| Compound | Case | Method | Remark | Quadrupole coupling C_Q of ¹¹⁵In [MHz] |
|---|---|---|---|---|
| amorphous-phase InGaZnO4 | In atom (bonded to 4 O and 1 H; to 5 O without the defect; 2.01 Å from the defect) at an O vacancy holding one H (charge +1; as H on metal; the missing O was bonded to 1 In and 2 Zn; nearest metals Zn at 2.0 Å, In at 2.1 Å, Zn at 2.3 Å, Ga at 2.8 Å and Ga at 3.0 Å) | HSE06 on r²SCAN geometries | such values missed their lab check, which had only other elements; a learned potential made the glass | -182 |